[DFT-r2SCAN] Ge in Fd-3m, #227, (100) cleavage through a layer of substitutional Si on Ge sites, 1.55 Si per nm² or 1 per 4 primitive cells of the plane, neutral cell, cut between atomic planes 1.42 Å apart: tensile stress across the cleavage plane when rigidly opened by 2.2 Å = 4.76 GPa
[DFT-r2SCAN] amorphous In-Ga-Zn oxide (In:Ga:Zn = 10:1:1), In atom (bonded to 5 O; 3.88 Å from the defect) at interstitial H (charge -1; as H on metal; nearest metals Zn at 1.8 Å, In at 1.9 Å, In at 2.9 Å, In at 3.3 Å and In at 3.4 Å) (remark: not checked against measurements; a learned potential made the glass; the structure isn't a minimum in HSE06; usually not the lowest form at this charge; without the cell's charged background, about 0.2 eV higher per unit of positive charge; with the core hole its sign may differ): initial-state In 1s core-level binding energy shift relative to the In average in the defect-free film = 0.27 eV, ΔE_B(In 1s, initial state) with respect to the same site in the defect-free cell = -0.16 eV